First-principles data

| compound | space group | system | method | remark | E$_{form}$ [eV per atom] | measured |
|---|---|---|---|---|---|---|
| YScAl$_{2}$O$_{6}$ | P2$_{1}$/c | - | GGA-PBE | - | -3.07 | - |
| SiC | Pm | - | PET-MAD-S 1.6 (machine-learned potential) | - | 0.66 | SiC (3C, F-43m): formation enthalpy = -62.7 kJ/mol (298 K) |
| Si$_{4}$C$_{3}$Ge | P$\bar{4}$3m | - | MACE-MPA-0 (machine-learned potential) | - | 0.15 | - |
| Sr2NbSnO6 | P4/mmm | - | DFT-LDA | - | -3.01 | - |
| LiTi$_{2}$MnF$_{10}$ | Fdd2 | - | PBE+U | - | -3.51 | - |
| ScSi2NbO8 | I-4m2 | - | r2SCAN meta-GGA | - | -3.19 | - |
| LiMnPO$_{4}$ | P$\bar{4}$2c | - | LAK | doubtful: it includes the strain energy of another functional's geometry | -2.51 | - |
| BaSnS$_{3}$ | R3m | - | PET-OMat-S (machine-learned potential) | - | -0.69 | - |
| PbRu$_{2}$SnO$_{6}$ | P4/mmm | - | GGA-PBEsol | - | -0.94 | - |
| Ba$_{2}$TiRuO$_{6}$ | C2/m | - | MACE-MPA-0 (machine-learned potential) | - | -2.36 | - |
| Pd2CoNiSn2Si2 | Pm | - | GGA-PBEsol | - | -0.35 | - |
| Al$_{2}$P$_{3}$ | C2/m | - | GGA-PBE | - | 0.04 | - |
| MnCrTi2O6 | R3 | - | vdW-DF2 | doubtful: it includes the strain energy of another functional's geometry | -2.75 | - |
| Ba$_{4}$HfSnO$_{8}$ | C2/m | - | SevenNet-0 (machine-learned potential) | - | -2.80 | - |
| Sn$_{4}$SSe$_{3}$ | P4/mmm | - | PET-MAD-S 1.6 (machine-learned potential) | - | -0.41 | - |
| In3NPAs | P3m1 | - | TPSS | doubtful: it includes the strain energy of another functional's geometry | 0.06 | - |
| AlB$_{2}$P$_{2}$As | I$\bar{4}$m2 | - | PET-OMAD-S (machine-learned potential) | - | -0.18 | - |
| SnSi$_{6}$C$_{7}$ | R3m | - | GGA-PBE | doubtful: it includes the strain energy of another functional's geometry | 0.02 | - |
| IrPt$_{2}$NiSi$_{4}$ | Pm | - | GGA-PBEsol | - | -0.73 | - |
| SnGeO$_{2}$ | P4/nmm | - | vdW-DF-cx | - | -1.28 | - |
| Cu$_{2}$Cd$_{3}$Sn$_{3}$O$_{8}$ | P4mm | - | MACE-MPA-0 (machine-learned potential) | doubtful: it includes the strain energy of another functional's geometry | -0.94 | - |
| LaGaO$_{3}$ | P6$_{3}$/mmc | - | GGA-PBE | - | -2.61 | - |
| W2SeTe3 | - | sheet | GGA-PBEsol | - | -0.18 | - |
| SnBiSbSe$_{4}$ | I$\bar{4}$m2 | - | GGA-PBEsol | - | -0.26 | - |
| ScZn2Te3F | P-6m2 | - | GGA-PBE | doubtful: it includes the strain energy of another functional's geometry | -0.99 | - |
| Cs$_{2}$TlMnH$_{6}$ | Fm$\bar{3}$m | - | vdW-DF-C09 | - | -0.17 | - |
| Ca$_{2}$WMoO$_{8}$ | C2 | - | r2SCAN meta-GGA | doubtful: it includes the strain energy of another functional's geometry | -2.75 | - |
| Cd$_{2}$HgZnTe$_{4}$ | P3m1 | - | GGA-PBE | - | -0.36 | - |
| delta1-MoN | - | - | PET-OMat-S (machine-learned potential) | doubtful: it includes the strain energy of another functional's geometry | -0.40 | MoN (phase not stated): formation enthalpy = -17 kcal/mol |
| ZrWMo2Si4 | Pmm2 | - | RPBE | doubtful: it includes the strain energy of another functional's geometry | -0.19 | - |
| Cs$_{4}$AgInH$_{8}$ | Cmmm | - | r2SCAN+rVV10 | doubtful: it includes the strain energy of another functional's geometry | -0.01 | - |
| Cd$_{3}$S$_{3}$O$_{10}$ | P2$_{1}$ | - | MACE-MPA-0+D3(BJ) (machine-learned potential) | - | -1.49 | - |